rev-vdW-DF2 run on CH₂CH(CH₂)O* dissociation to CH₂CH(CH)O* + H* at the (211) surface of rhodium finished: C-H distance in the transition state (breaking bond) = 1.56 Å, magnitude of the transition state's imaginary frequency (rigid slab) = 774 cm-1, net Bader charge on the adsorbate in the transition state = -0.70 e, zero-point correction to the forward barrier = -0.14 eV
rev-vdW-DF2 run on CH₂C* + O* → CHC* + OH* step on the (321) surface of Mo finished: C-H distance in the transition state (breaking bond) = 1.59 Å, H-O distance in the transition state (forming bond) = 1.30 Å, magnitude of the transition state's imaginary frequency (rigid slab) = 1448 cm-1, net Bader charge on the adsorbate in the transition state = -2.24 e, zero-point correction to the forward barrier = -0.16 eV
rev-vdW-DF2 run on C₂H₅* + O* → C₂H₄* + OH* step on the (0001) surface of Ru finished: C-H distance in the transition state (breaking bond) = 1.42 Å, H-O distance in the transition state (forming bond) = 1.35 Å, magnitude of the transition state's imaginary frequency (rigid slab) = 1477 cm-1, net Bader charge on the adsorbate in the transition state = -0.92 e, zero-point correction to the forward barrier = -0.15 eV
rev-vdW-DF2 run on CH₂CCHCH* + O* → CH₂CCHC* + OH* step on the (111) surface of Ir finished: C-H distance in the transition state (breaking bond) = 1.41 Å, H-O distance in the transition state (forming bond) = 1.24 Å, magnitude of the transition state's imaginary frequency (rigid slab) = 1586 cm-1, net Bader charge on the adsorbate in the transition state = -1.07 e, zero-point correction to the forward barrier = -0.15 eV
rev-vdW-DF2 run on *HCO → *CO + *H on the Co/Si-terminated CoSi₂(110) facet (remark: the saddle is mainly another motion than the bond's breaking) finished: C-H distance in the transition state (breaking bond) = 1.13 Å, magnitude of the transition state's imaginary frequency (rigid slab) = 129 cm-1, net Bader charge on the adsorbate in the transition state = -0.37 e, zero-point correction to the forward barrier = -0.07 eV
rev-vdW-DF2 run on the reaction CH3CHCH2* → CH3CHCH* + H* on Mo/N-terminated β-Mo2N(001) finished: C-H distance in the transition state (breaking bond) = 1.72 Å, magnitude of the transition state's imaginary frequency (rigid slab) = 760 cm-1, net Bader charge on the adsorbate in the transition state = -0.95 e, zero-point correction to the forward barrier = -0.12 eV
rev-vdW-DF2 run on *CH₂CH → *CH₂C + *H on the Co/Si-terminated CoSi(100) facet finished: C-H distance in the transition state (breaking bond) = 1.71 Å, magnitude of the transition state's imaginary frequency (rigid slab) = 641 cm-1, net Bader charge on the adsorbate in the transition state = -1.13 e, zero-point correction to the forward barrier = -0.15 eV
rev-vdW-DF2 run on the reaction CHC* → C2* + H* on Si-terminated tetragonal MoSi2(112) finished: C-H distance in the transition state (breaking bond) = 1.87 Å, magnitude of the transition state's imaginary frequency (rigid slab) = 891 cm-1, net Bader charge on the adsorbate in the transition state = -2.63 e, zero-point correction to the forward barrier = -0.18 eV
rev-vdW-DF2 run on *CH₂NH → *CHNH + *H on the Si/Ti-terminated Ti₅Si₃(0001) facet (remark: the program warned about an electronic state) finished: C-H distance in the transition state (breaking bond) = 1.69 Å, magnitude of the transition state's imaginary frequency (rigid slab) = 789 cm-1, net Bader charge on the adsorbate in the transition state = -1.52 e, zero-point correction to the forward barrier = -0.12 eV
rev-vdW-DF2 run on H atom transfer from adsorbed (CH₃)₃CN to the Si-terminated (112) surface of tetragonal WSi₂, leaving CH₃C(CH₂)(CH₃)N* finished: C-H distance in the transition state (breaking bond) = 1.95 Å, magnitude of the transition state's imaginary frequency (rigid slab) = 758 cm-1, net Bader charge on the adsorbate in the transition state = -1.93 e, zero-point correction to the forward barrier = -0.20 eV
rev-vdW-DF2 run on the reaction CH3C(O)CHC(O)CH2O* → CH3C(O)CHC(O)CHO* + H* on Cu(111) finished: C-H distance in the transition state (breaking bond) = 1.57 Å, magnitude of the transition state's imaginary frequency (rigid slab) = 823 cm-1, net Bader charge on the adsorbate in the transition state = -1.29 e, zero-point correction to the forward barrier = -0.20 eV
rev-vdW-DF2 run on the reaction Cu(dmap)2* → Cu(CH3N(CH3)CH2CH(CH2)O)(dmap)* + H* on Al-terminated θ-CuAl2(001), dmap: 1-dimethylamino-2-propoxide finished: C-H distance in the transition state (breaking bond) = 1.64 Å, magnitude of the transition state's imaginary frequency (rigid slab) = 1224 cm-1, net Bader charge on the adsorbate in the transition state = -3.11 e, zero-point correction to the forward barrier = -0.23 eV
rev-vdW-DF2 run on CH₃CH(CH₃)NCHCNC(CH₂)CH₂* + O* → CH₃CH(CH₂)NCHCNC(CH₂)CH₂* + OH* step on the (111) surface of Ni finished: C-H distance in the transition state (breaking bond) = 1.52 Å, H-O distance in the transition state (forming bond) = 1.24 Å, magnitude of the transition state's imaginary frequency (rigid slab) = 1554 cm-1, net Bader charge on the adsorbate in the transition state = -1.78 e, zero-point correction to the forward barrier = -0.20 eV
rev-vdW-DF2 run on CH₃CHCH₂_ad → CH₃CHCH_ad + H_ad on PtSi (011) (Si-terminated, axes b < a < c) finished: C-H distance in the transition state (breaking bond) = 1.82 Å, magnitude of the transition state's imaginary frequency (rigid slab) = 622 cm-1, net Bader charge on the adsorbate in the transition state = -1.14 e, zero-point correction to the forward barrier = -0.15 eV
rev-vdW-DF2 run on reaction Ti(N(CH3)2)3(Cp)* → Ti(cyclo[CCHCHCHCH])(N(CH3)2)3* + H* on Si-terminated C49-TiSi2(021) (axes a < c < b) finished: C-H distance in the transition state (breaking bond) = 1.43 Å, magnitude of the transition state's imaginary frequency (rigid slab) = 827 cm-1, net Bader charge on the adsorbate in the transition state = -1.26 e, zero-point correction to the forward barrier = -0.18 eV
rev-vdW-DF2 run on reaction Ni(EtCp)* → Ni(cyclo[C(CHCH3)CHCHCHCH])* + H* on Al/Ni-terminated NiAl(110) finished: C-H distance in the transition state (breaking bond) = 1.90 Å, magnitude of the transition state's imaginary frequency (rigid slab) = 211 cm-1, net Bader charge on the adsorbate in the transition state = -0.75 e, zero-point correction to the forward barrier = -0.20 eV
rev-vdW-DF2 run on reaction Ru(dmbd)* → Ru(CH3C(CH2)C(CH2)CH2)* + H* on Ru/Si-terminated CsCl-type RuSi(110), dmbd: 2,3-dimethylbutadiene (remark: the barrier may be too low, as DFT didn't follow the whole path) finished: C-H distance in the transition state (breaking bond) = 1.48 Å, magnitude of the transition state's imaginary frequency (rigid slab) = 879 cm-1, net Bader charge on the adsorbate in the transition state = 0.00 e, zero-point correction to the forward barrier = -0.14 eV
rev-vdW-DF2 run on *CH₂CHCH₂ → *CH₂CCH₂ + *H on NiSi₂(111) (Si-terminated) finished: C-H distance in the transition state (breaking bond) = 1.73 Å, magnitude of the transition state's imaginary frequency (rigid slab) = 815 cm-1, net Bader charge on the adsorbate in the transition state = -1.68 e, zero-point correction to the forward barrier = -0.17 eV
rev-vdW-DF2 run on CH₃CH* dissociation to CH₂CH* + H* at the (110) surface of tungsten finished: C-H distance in the transition state (breaking bond) = 1.54 Å, magnitude of the transition state's imaginary frequency (rigid slab) = 932 cm-1, net Bader charge on the adsorbate in the transition state = -0.94 e, zero-point correction to the forward barrier = -0.11 eV